First-principles data

Crystal	Method	Room-temperature resistivity [μΩ cm]
B2 AlIr	r2SCAN meta-GGA	3.3